Calculated properties

DFT-r2SCAN predicts that RhPdO2 delafossite has an average DOS within approximately ±0.2 eV of the Fermi level of 0.145 states/eV per atom, an ωp (basal plane) of 4.138 eV, an ωp ∥ c of 0.239 eV, a directionally averaged resistivity–mean free path product of 25.94 10⁻¹⁶ Ω m², a ρλ figure of merit for basal-plane transport of 17.32 10⁻¹⁶ Ω m² and an avg. Fermi velocity vF of 5.758 10⁵ m/s.
SCAN gives BaMgHg2Al2 (P-3m1) an average DOS within approximately ±0.2 eV of the Fermi level of 0.428 states/eV per atom.
WC gives Sc2InC (R-3m) an average DOS within approximately ±0.2 eV of the Fermi level of 0.549 states/eV per atom and an avg. Fermi velocity vF of 3.334 10⁵ m/s.
HSEsol+SOC gives purple plague (AuAl2) (Fm-3m) an average DOS within approximately ±0.2 eV of the Fermi level of 0.254 states/eV per atom and an avg. Fermi velocity vF of 11.67 10⁵ m/s.
DFT-r2SCAN gives ScRhPt2 (P4/mmm) an average DOS within approximately ±0.2 eV of the Fermi level of 0.795 states/eV per atom, an avg. Fermi velocity vF of 4.428 10⁵ m/s, a polarization-averaged intraband plasma energy of 5.839 eV, an ωp (basal plane) of 5.866 eV, an ωp ∥ c of 5.784 eV and a directionally averaged resistivity–mean free path product of 7.767 10⁻¹⁶ Ω m².
DFT-r2SCAN predicts that Mg2NbPd3 (P4/mmm) (under biaxial strain of +2% in the (100) plane, other dimensions fixed) has an average DOS within approximately ±0.2 eV of the Fermi level of 0.415 states/eV per atom and an average of the two in-plane principal stresses (tension taken as positive) of 5.403 GPa.
rev-vdW-DF2 predicts that Lu3C2 (P-3m1) has an average DOS within approximately ±0.2 eV of the Fermi level of 0.549 states/eV per atom.
DFT (LDA) gives HfCu4Al3 (P4/mmm) an average DOS within approximately ±0.2 eV of the Fermi level of 0.280 states/eV per atom.
DFT-r2SCAN gives Ir5RhSi4 (C2/m) (+3.6% biaxial strain in the (001) plane) an average DOS within approximately ±0.2 eV of the Fermi level of 0.226 states/eV per atom, a strain energy Es of 55.16 meV atom⁻¹ and an average of the two in-plane principal stresses (tension taken as positive) of 16.32 GPa.
r2SCAN+SOC predicts that HfZr2 (P6/mmm) has an average DOS within approximately ±0.2 eV of the Fermi level of 0.715 states/eV per atom.
DFT-HSE06 gives Ba2Sb (I4/mmm) (uniaxial strain ∥ [110]: -0.5%) (remark: doubtful) an average DOS within approximately ±0.2 eV of the Fermi level of 0.386 states/eV per atom.
LAK gives ScAgGaSn (Pmmm) an average DOS within approximately ±0.2 eV of the Fermi level of 0.345 states/eV per atom and an avg. Fermi velocity vF of 7.760 10⁵ m/s.
DFT-PBEsol gives TiMoSi2C4 (P3m1) (under 4 GPa) an average DOS within approximately ±0.2 eV of the Fermi level of 0.274 states/eV per atom.
r2SCAN-L gives Ta2SiGe (Cmmm) an average DOS within approximately ±0.2 eV of the Fermi level of 0.422 states/eV per atom and an avg. Fermi velocity vF of 7.374 10⁵ m/s.
GAM predicts that HfSnS2Se2 (Cm) (uniaxial strain ∥ [001]: -3%) has an average DOS within approximately ±0.2 eV of the Fermi level of 0.085 states/eV per atom.
DFT-PBEsol gives Au3InSnBi (R3) ([11-20]–[1-100] shear strain: +3.6%) an average DOS within approximately ±0.2 eV of the Fermi level of 0.414 states/eV per atom, a strain energy Es of 0.542 meV atom⁻¹ and a shear component of the stress tensor of 0.197 GPa.
DFT (LDA) predicts that Ba2AgCu (R3m) has an average DOS within approximately ±0.2 eV of the Fermi level of 0.677 states/eV per atom and an avg. Fermi velocity vF of 3.661 10⁵ m/s.
v2-sregTM predicts that A15 Cr3Si (-3.6% biaxial strain parallel to (110)) has an average DOS within approximately ±0.2 eV of the Fermi level of 0.643 states/eV per atom.
DFT (LDA) gives W4Mo3 (R3m) an average DOS within approximately ±0.2 eV of the Fermi level of 0.518 states/eV per atom.
DFT-PBEsol predicts that Pt4AgTiCu4 (Pmmm) has an average DOS within approximately ±0.2 eV of the Fermi level of 0.513 states/eV per atom.
DFT-HSE06 gives AlSc3Ru2 (P4/mmm) (lattice fixed to that of MgSc3Ru2) an average DOS within approximately ±0.2 eV of the Fermi level of 0.445 states/eV per atom.
DFT-PBEsol gives Sc2Si (Cmcm) an average DOS within approximately ±0.2 eV of the Fermi level of 0.686 states/eV per atom, a polarization-averaged intraband plasma energy of 1.797 eV and a directionally averaged resistivity–mean free path product of 40.03 10⁻¹⁶ Ω m².
vdW-DF-cx gives full-Heusler MnFe2Si an average DOS within approximately ±0.2 eV of the Fermi level of 1.014 states/eV per atom, an avg. Fermi velocity vF of 1.316 10⁵ m/s, a spin polarisation in the vicinity of the Fermi level of 98.38 % and a max. atomic spin moment ms of 2.431 Bohr magnetons.
DFT-r2SCAN gives Ag2CuAl (Pmmm) an average DOS within approximately ±0.2 eV of the Fermi level of 0.263 states/eV per atom, an avg. Fermi velocity vF of 11.48 10⁵ m/s, a polarization-averaged intraband plasma energy of 8.408 eV and a directionally averaged resistivity–mean free path product of 8.800 10⁻¹⁶ Ω m².
r2SCAN-L gives Co2NiCdN (P4/mmm) (lattice fixed to that of Co2NiZnN) an average DOS within approximately ±0.2 eV of the Fermi level of 0.732 states/eV per atom, a spin polarisation in the vicinity of the Fermi level of -53.63 % and a max. atomic spin moment ms of 1.067 Bohr magnetons.
DFT-HSE06 gives Rh (R-3m) an average DOS within approximately ±0.2 eV of the Fermi level of 1.038 states/eV per atom and an avg. Fermi velocity vF of 5.925 10⁵ m/s.
DFT-HSE06 gives IrB (P4/nmm) an average DOS within approximately ±0.2 eV of the Fermi level of 0.234 states/eV per atom and an avg. Fermi velocity vF of 6.803 10⁵ m/s.
DFT-r2SCAN gives D022 NbPd3 ([110]–[001] shear strain: +1.8%) an average DOS within approximately ±0.2 eV of the Fermi level of 0.453 states/eV per atom, an avg. Fermi velocity vF of 4.744 10⁵ m/s, a strain energy Es of 1.735 meV atom⁻¹ and a shear component of the stress tensor of 2.026 GPa.
LAK predicts that Ti2SnC (R3m) has an average DOS within approximately ±0.2 eV of the Fermi level of 0.366 states/eV per atom and an avg. Fermi velocity vF of 5.482 10⁵ m/s.
DFT-PBEsol predicts that Hf2Ru6C (Fm-3m) has an average DOS within approximately ±0.2 eV of the Fermi level of 0.992 states/eV per atom, a shear modulus (VRH average) of 129.8 GPa, a Young's modulus (Voigt–Reuss–Hill average) of 336.6 GPa, an elastic constant C11 of 403.7 GPa, an elastic constant C12 of 211.7 GPa and an elastic constant C44 of 158.8 GPa.
rMS-RPBEl gives CaCuO2 (P4/mmm) (+0.75% uniaxial strain along [110]) an average DOS within approximately ±0.2 eV of the Fermi level of 0.177 states/eV per atom, an avg. Fermi velocity vF of 6.780 10⁵ m/s, a strain energy Es of 0.446 meV atom⁻¹ and a uniaxial stress (tension positive) of 2.118 GPa.
DFT-PBEsol gives SrBaBr2 (R-3m) (on the lattice of SrCaBr2) an average DOS within approximately ±0.2 eV of the Fermi level of 0.669 states/eV per atom and an avg. Fermi velocity vF of 3.893 10⁵ m/s.